Simulation summary

- Fe3O2F4 [P42/mnm], temperature: 300, grain: 50: Boltzmann equation in r²SCAN+U mean width of the phonons, as a share of their frequency, at 300 K by the Boltzmann equation in r2SCAN+U 1.76 %, share of the lattice thermal conductivity that is tunnelling between modes at 300 K by the Boltzmann equation in r2SCAN+U 6.46 %